First-principles data

ordered Mg₀.₂₅Cd₀.₅Zn₀.₂₅O (Pmm2, orthorhombic) by MGGAC → harmonic mean of the directional hole effective masses 0.974 m_0
CuCdAlSe3 (Cm) by r²SCAN (remark: doubtful) → harmonic mean of the directional hole effective masses 0.341 m_0
Cl₂Sr₂Te (P3̄m1, trigonal), in the Ca₂TeCl₂ lattice by r2SCAN+D3(BJ) (remark: doubtful) → harmonic mean of the directional hole effective masses 0.724 m_0
ordered SnSe₀.₅Te₀.₅ (Pmn2₁, orthorhombic), uniaxial ε_[100] = +2.4%, ε⊥ = 0 by TASK → harmonic mean of the directional hole effective masses 0.234 m_0
ClH₃LiN (P2₁, monoclinic) by rev-vdW-DF2 → harmonic mean of the directional hole effective masses 1.767 m_0, Hill shear modulus 7.92 GPa, modulus of elasticity (Hill average) 20.52 GPa, ν_VRH 0.296, longitudinal sound velocity vl (polycrystalline) 4.401 km/s
C₅H₅BrClN (Pca2₁, orthorhombic), under 1 GPa by r2SCAN+D3(BJ) (remark: doubtful) → harmonic mean of the directional hole effective masses 3.668 m_0
Al₂BiLaO₆ (P4/mmm, tetragonal) by PBEsol (remark: doubtful) → harmonic mean of the directional hole effective masses 1.194 m_0
BaCaHN (P6₃mc, hexagonal) by TASK (remark: doubtful) → harmonic mean of the directional hole effective masses 2.139 m_0
Sb₃ScSe₄Te₂, isolated sheet, uniaxially strained in-plane by +3%, normal to a shortest lattice vector, remaining dimensions unchanged by LAK → harmonic mean of the directional hole effective masses 0.567 m_0
Ca₄N₄Ti (P1̄, triclinic) by r²SCAN → harmonic mean of the directional hole effective masses 1.585 m_0
Hf2RuPdP2 (P-4m2) by TPSS → harmonic mean of the directional hole effective masses 0.623 m_0
C₄H₇BrINS₂ (Cc, monoclinic), under uniaxial strain of -3% in the [100] direction by r2SCAN+D3(BJ) → harmonic mean of the directional hole effective masses 2.102 m_0
α-O₃W (P4/nmm, tetragonal), +4.5% shear, axes [100] and [001] by vdW-DF3-opt2 (remark: doubtful) → harmonic mean of the directional hole effective masses 1.675 m_0
FI₃Sn (Pnma, orthorhombic), under 4.5 GPa by r2SCAN+D3(BJ) → harmonic mean of the directional hole effective masses 0.479 m_0
Lu3CuO6 (P-1), -3% uniaxial strain along [010] by r²SCAN (remark: doubtful) → harmonic mean of the directional hole effective masses 1.246 m_0
C₂₀H₁₆Cl₄Cu₄As₄ (P1̄, triclinic) by r2SCAN+D3(BJ) (remark: doubtful: two programs disagree under rVV10) → harmonic mean of the directional hole effective masses 6.790 m_0